DFT results

ordered Mg0.2Cd0.8O (I4/m)
functional: MACE-MPA-0 (machine-learned potential)
volume per atom: 13 Å^3/atom

L10 IrNb, substitutional rhodium on the niobium site, doped with 25% rhodium
functional: r2SCAN
density of electronic states g(E) within roughly 0.4 eV on either side of the Fermi level: 0.538 states/eV per atom

MnCoPtGa, (110) film, about 8 Å thick, with Fe for the outermost Co
functional: HSE06
calculated energy gap: 0.0 eV

Cs2LiMnO4 (Cmc21), Re substituting for Mn, 1 in 4
functional: PBEsol
total spin magnetic moment of the cell: 6 Bohr magnetons
largest on-site spin moment: 1.447 Bohr magnetons

Sc3Zn4Al2 (C2/m), (001) surface, 14.5 Å film
functional: N12
remark: doubtful: it includes the strain energy of another functional's geometry
γ_surf: 1.4 J m-2

SnSi3CGe3 (R3m), (11-20)-oriented surface, 7.6 Å thick film
functional: r2SCAN
mean nearest-neighbor separation: 2.219 Å
film thickness (nucleus to nucleus): 6.727 Å
minimum nearest-neighbour distance: 1.775 Å

NaO2Cl (C2/c), substitutional selenium on the chlorine site, 1/6 substitution
functional: r2SCAN
total spin magnetic moment of the cell: 1 Bohr magnetons
largest on-site spin moment: 0.173 Bohr magnetons

SrRu2P2 (I4/mmm), Ir substituting for Ru, 1 in 10
functional: r²SCAN+rVV10
density of electronic states g(E) within roughly 0.4 eV on either side of the Fermi level: 0.311 states/eV per atom

AgCo4Se8 (F-43m)
functional: r2SCAN
density of electronic states g(E) within roughly 0.4 eV on either side of the Fermi level: 0.533 states/eV per atom

Bi2Co2TaSc (Pmn21), (100)-oriented surface, 6.4 Å thick film
functional: HSE06
calculated direct band gap: 0.465 eV

GaIn7Se4S4 (P1), neutral interstitial selenium, vs. pure elements, 32 atoms/cell
functional: HSE06+D3(BJ)
remark: doubtful: it includes the strain energy of another functional's geometry
E_f: 0.7 eV

PdTa (P4/nmm), (100)-oriented surface, 9.8 Å thick film
functional: WC
density of electronic states g(E) within roughly 0.2 eV on either side of the Fermi level: 0.969 states/eV per atom

WOCl4 (I4)
functional: r²SCANh
calculated largest spacing between adjacent energy levels near the Fermi level: 2.789 eV
calculated E_LUMO − E_HOMO: 2.789 eV

RhCr2N (P-6m2), neutral nitrogen monovacancy, vs. pure elements, 36 atoms/cell
functional: LDA
remark: doubtful: it includes the strain energy of another functional's geometry
E_f: 3.5 eV

CuAg2Mg (I-4m2), (100)-oriented surface, 7.9 Å thick film
functional: v2-sregTM
electron work function: 4.0 eV

SnCo4Sc5 (P4/mmm), (110)-oriented surface, 4.3 Å thick film
functional: PBEsol
electron work function: 3.3 eV

AlCuSSe (Cc), substitutional tin on the aluminum site, 1/10 substitution
functional: HSE06
calculated largest spacing between adjacent energy levels near the Fermi level: 0.996 eV
calculated E_LUMO − E_HOMO: 0.590 eV
total spin magnetic moment of the cell: 1 Bohr magnetons
largest on-site spin moment: 0.167 Bohr magnetons

KYSiS4 (P21), Bi substituting for Si, 1 in 4
functional: SCAN
calculated largest spacing between adjacent energy levels near the Fermi level: 1.750 eV
calculated E_LUMO − E_HOMO: 0.601 eV

RaPo (Fm-3m)
functional: PBEsol
volume per atom: 48 Å^3/atom

AlIrSc2 (P4/mmm)
functional: r2SCAN
E_form: -0.8 eV atom⁻¹

FeSi (Pm-3m), V substituting for Si, 1 in 16
functional: SOGGA
remark: doubtful: the average over energy may be far from the value at the Fermi level itself, and can even change the other way
density of electronic states g(E) within roughly 0.4 eV on either side of the Fermi level: 0.678 states/eV per atom

V2In2O7 (C2/m)
functional: r2SCAN
volume per atom: 13 Å^3/atom

Pt4SSe5Te2 (P1)
functional: HSE06
density of electronic states g(E) within roughly 0.4 eV on either side of the Fermi level: 0.181 states/eV per atom

PtCo2Te6 (P-31m)
functional: r2SCAN
volume per atom: 24 Å^3/atom